Computed values

Co substituting for Ti at the coherent interface of C54 TiSi2(001) with O-terminated α-quartz SiO2(0001), most stable site, one solute atom per 0.59 nm², matched at 1:1 surface cells, rotated by 0.1°, SiO2 strained by -2.9% and -3.4%, with a the shortest axis and c the longest | DFT-r2SCAN (remark: an idealized interface, with no sites tried inside the SiO2) | minimum Co-Si distance from the solute 2.24 Å | minimum Co-Ti distance from the solute 2.92 Å | minimum Co-O distance from the solute 2.94 Å | atoms-in-molecules (AIM) charge of the Co solute atom -0.46 e | local magnetic moment of the Co solute from Hirshfeld analysis 0.00 Bohr magnetons | volume of the Voronoi polyhedron around the Co solute 13.0 Å3